DFT results

Calculations on YPdPtZn [R3m] with DFT (r2SCAN) yield a mean Bader atomic volume of yttrium of 14.8 Å³, a mean Bader atomic volume of palladium of 21.3 Å³, a mean Bader atomic volume of platinum of 24.8 Å³ and a mean Bader atomic volume of zinc of 13.8 Å³.